{"formula": "A-La2O3", "case": "Zr–vacancy complex (Zr(La)–V(O)), charge +1, on the O site with 6 La at 2.73 Å", "xc": "r²SCAN", "Bader atomic charge at a single O site (distance to defect centre: 2.1 Å) [e]": -1.39, "Bader atomic charge at a single O site (distance to defect centre: 2.2 Å) [e]": -1.36, "Bader atomic charge at a single O site (distance to defect centre: 2.6 Å) [e]": -1.43, "Bader atomic charge at a single La site (distance to defect centre: 3.0 Å) [e]": 1.96, "q_Bader(La) averaged over 2 atoms 3.1 Å from the defect center [e]": 1.96, "Bader atomic charge at a single La site (distance to defect centre: 3.2 Å) [e]": 1.99}
{"formula": "hydroxylated β-Ga2O3(010), with 5.8 terminal OH and 5.8 bridging OH per nm²", "case": "surface O atom (bonded to Mo of the adsorbate; accepting an H bond from O; 1.6 Å above the adsorbate-free surface's top heavy atom) beside reacted MoF6 (split into F5MoO (with O from the slab, on Ga) and F (on Ga)), coverage 0.73 per nm²", "xc": "r2SCAN on r2SCAN+rVV10 geometries", "remark": "other products may be lower", "O Bader charge (ground state) [e]": -0.83, "Bader charge on core-ionised O, counting the hole's positive charge [e]": -0.55}
{"formula": "α-Al2O3", "case": "C–Y complex (C(Al)–Y(Al)), charge +1", "xc": "r²SCAN", "q_Bader(O) averaged over 2 atoms 2.9 Å from the defect center [e]": -1.62, "Bader atomic charge at a single Al site (distance to defect centre: 3.0 Å) [e]": 2.51, "Bader atomic charge at a single O site (distance to defect centre: 3.1 Å) [e]": -1.67, "Bader atomic charge at a single O site (distance to defect centre: 3.2 Å) [e]": -1.64, "Bader atomic charge at a single O site (distance to defect centre: 3.5 Å) [e]": -1.60, "Bader atomic charge at a single O site (distance to defect centre: 3.6 Å) [e]": -1.67}
{"formula": "bare Pt(111) surface", "case": "O atom (in CO; bonded to C) of reacted Mo(CO)6 (split into C5MoO5 (on Pt) and CO (on Pt)), coverage 0.94 per nm²", "xc": "r2SCAN on r2SCAN+rVV10 geometries", "remark": "other products may be lower", "O Bader charge (ground state) [e]": -1.10, "Bader charge on core-ionised O, counting the hole's positive charge [e]": -0.69, "core-hole-induced increase in the adsorbate's Bader electron count (overestimates CT)": 0.96}
{"formula": "clean rutile TiO2(110)", "case": "surface O atom (bonded to 2 Ti, and to Al of the adsorbate; level with the adsorbate-free surface's top heavy atom; one of 2 alike) beside the adsorbed product of the step AlMe3 → AlMe2* + Me*, coverage 0.87 per nm²", "xc": "r2SCAN on r2SCAN+rVV10 geometries", "remark": "the product may have lower forms", "O Bader charge (ground state) [e]": -1.30, "Bader charge on core-ionised O, counting the hole's positive charge [e]": -0.82}
{"formula": "bare, unpassivated (-111) surface of the monoclinic polymorph of ZrO2", "case": "O atom (bonded to O, and to 2 Zr of the surface) of intact adsorbed O3, coverage 0.75 per nm²", "xc": "r2SCAN on r2SCAN+rVV10 geometries", "O Bader charge (ground state) [e]": -0.64}
{"formula": "monoclinic HfO2", "sg": "P21/c", "case": "S on O's site next to Sn on Hf's site, charge 0, on the O site with 3 Hf at 2.04 to 2.14 Å", "xc": "r²SCAN", "Bader atomic charge at a single O site (distance to defect centre: 2.2 Å) [e]": -1.30, "Bader atomic charge at a single O site (distance to defect centre: 2.3 Å) [e]": -1.35, "Bader atomic charge at a single O site (distance to defect centre: 2.4 Å) [e]": -1.30, "Bader atomic charge at a single O site (distance to defect centre: 2.5 Å) [e]": -1.32, "Bader atomic charge at a single O site (distance to defect centre: 2.8 Å) [e]": -1.34, "Bader atomic charge at a single Hf site (distance to defect centre: 3.1 Å) [e]": 2.58}